Simulation summary

orthorhombic dicalcium germanide, (001)-plane biaxial strain: -0.5% by HSE06@PBE -> theoretical Eg 0.81 eV
Ir₂S₇Sr₃ (space group C2/m) by r2SCAN -> theoretical Eg 0.00 eV
Ca3PH3 (space group Pm-3m), on the lattice of Ca3PF3 by HSE06@PBE -> theoretical Eg 3.23 eV
3C-silicon carbide, (001)-plane biaxial strain: +4.5% by PBEsol+D3 -> theoretical Eg 0.58 eV [measured: unstrained SiC (3C, F-43m): band gap = 2.2 eV (298 K)]
ScYSi2O7 (space group C2), on the lattice of ScInSi2O7 by HSE06 -> theoretical Eg 6.85 eV
GaN₂Y (space group P4̄m2) by PBE -> theoretical Eg 0.39 eV
Mo₃ReS₅Se₃ (space group Pm), (001)-plane biaxial strain: -0.75% by GFN1-xTB (tight binding) (remark: doubtful: it relaxed to a cell whose proportions differ from the given one's by over 8%) -> theoretical Eg 0.00 eV
AuGaO₃ (space group C2/c) by PBE -> theoretical Eg 1.33 eV
CdLaPd (space group P-62m) by r2SCAN -> theoretical Eg 0.00 eV
ordered In₀.₁₂₅Al₀.₈₇₅N (space group P3m1) by TASK -> theoretical Eg 2.30 eV
lanthanum trifluoride (space group Pnma), -0.5% uniaxial strain parallel to [100] by HSE06+D3(BJ)-ATM -> theoretical Eg 9.68 eV [measured: unstrained LaF3 (P-3c1): band gap = 9.7 eV]
SnPt3 (space group Pm-3m), on the lattice of VPt3 by PBE -> theoretical Eg 0.00 eV